DFT results

Formula, System, Functional, Remark, Energetically favored charge state with the Fermi level at the top of the valence band of amorphous InGa3Zn2O8 [e], Stable charge q with the Fermi energy at the amorphous InGa3Zn2O8 conduction-band edge [e]
an O vacancy with added H near the interface of amorphous Al2O3 on amorphous InGa3Zn2O8, 1.1 Å into the amorphous InGa3Zn2O8 from interface 1, TASK, one site in one model; shallow levels aren't counted; the passivant doesn't stay bonded at the defect; includes a wider rearrangement of the stack, 3, 1